{"formula": "zinc blende CdS", "sg": "F-43m, no. 216", "case": "+3% biaxial strain in the (001) plane, other dimensions held", "experiment": "unstrained CdS (sphalerite, F-43m): band gap = 2.42 eV (298 K)", "xc": "PBE0", "calculated smallest direct gap [eV]": 2.271}
{"formula": "Sr3Ti2SnO9", "sg": "P4/mmm", "case": "+4.5% biaxial strain in the (001) plane", "xc": "DFT-PBE", "volume [Å³ per atom]": 13.7}
{"formula": "Rb2CaHfSe4", "sg": "C2/m", "xc": "DFT-PBE", "volume [Å³ per atom]": 29.8}
{"formula": "V2TaNbO8", "sg": "C2/m", "case": "-1.5% uniaxial strain along [100]", "xc": "DFT-PBE", "density of states within about 0.4 eV of the Fermi level [states/eV per atom]": 0.520, "spin polarisation near the Fermi level [%]": 87.92, "largest spin moment on one atom [μB]": 1.679, "energy relative to the unstrained cell [meV/atom]": 1.165, "uniaxial stress, positive in tension [GPa]": -1.954}